DFT-PBEsol predicts that ceria (CeO2) (Fm-3m) (+2.25% biaxial strain in the (001) plane) (remark: doubtful) has a conduction-band effective mass of 3.37 mₑ.